Calculated properties

At the DFT-PBEsol level, Bi5 cluster adsorbed on the clean (1̄11) surface of monoclinic HfO₂ (most stable cluster geometry obtained, surface reaction not included) (remark: the same calculation in r2SCAN+rVV10 missed its lab check) shows a −E_form per atom of the adsorbed cluster, relative to isolated adatoms (positive = stable) of 1.43 eV, an energy cost of splitting off one atom as an isolated adatom of 0.97 eV, an E_b/n relative to isolated gas-phase atoms (positive = bound) of 2.48 eV and a reaction energy for dissociation into adsorbed fragments of 3 and 2 atoms of 1.25 eV. According to transition-state theory on rev-vdW-DF2//r2SCAN+rVV10 (no better than guessing on published processes), the initial uptake of (tert-butyl)phosphine with no inhibitor on Si(100)-(2×1):Cl with one Cl per dimer atom versus amorphous SiO₂ with 4.1 OH nm⁻² (precursor supplied at 10 Pa) (remark: this method missed its lab check on sticking probabilities; first steps on ideal surfaces, not a film's selectivity; one patch of a glass that a learned potential made; the limits are for a further step that takes 1 s or no time; the slab has a lower form; this approach missed its lab check on selectivity; uptake on Cl-terminated Si is rough; uptake on SiO2 may be too low) has a log10 relative uptake rate (Cl-terminated Si vs. SiO₂, 400 °C, lower limit) of 5.8, a log10 relative uptake rate (Cl-terminated Si vs. SiO₂, 500 °C, lower limit) of 5.1, a log10 relative uptake rate (Cl-terminated Si vs. SiO₂, 600 °C, lower limit) of 4.5, a high end of the range of log10(rate of uptake on Si with Cl termination / rate on SiO₂) at 400 °C of 7.5, a high end of the range of log10(rate of uptake on Si with Cl termination / rate on SiO₂) at 500 °C of 6.5 and a high end of the range of log10(rate of uptake on Si with Cl termination / rate on SiO₂) at 600 °C of 5.8. At the transition-state theory on HSE06-D3(BJ)//r2SCAN+rVV10 level, the reaction SiHCl3(g) → SiHCl2* + Cl* (dissociative adsorption; SiHCl2 goes to the C atom and Cl to the Si atom) at an atom of a step's edge and a top atom bonded to it (bare Si and bare C) on otherwise H-passivated 4H-SiC(0001̄) surface with bilayer-high steps (2.62 nm² surface cell) (remark: r2SCAN+rVV10 missed its lab check on barriers) shows a decadic logarithm of the rate per available site in 1/s, from the gas phase over the barrier, at 1 Torr and 1100 °C of 3.4, a decadic logarithm of the rate per available site in 1/s, from the gas phase over the barrier, at 1 Torr and 1350 °C of 3.2 and a decadic logarithm of the rate per available site in 1/s, from the gas phase over the barrier, at 1 Torr and 1600 °C of 3.0. At the LAK on r2SCAN geometries level, an O atom (bonded to 2 Ga and 1 Zn; 3.96 Å from the defect) at interstitial H (charge -1; as H on metal; nearest metals In at 1.8 Å, Ga at 2.1 Å, Ga at 2.6 Å, Ga at 2.8 Å and Ga at 2.8 Å) in melt-quenched amorphous InGaZnO₄ (quench rate 3 K/ps) (remark: such values missed their lab check; a learned potential made the glass; usually not the lowest form at this charge; includes a lasting rearrangement of the glass) shows a ¹⁷O C_Q of 4.18 MHz.